Calculations on Ta₆Pd₇ (R-3m, no. 166) with PET-OMat-S (machine-learned potential) yield a compression modulus of 198 GPa.
Calculations on Dy2RePt3Si4 (P-4m2) with MACE-MPA-0 (machine-learned potential) yield a compression modulus of 162 GPa.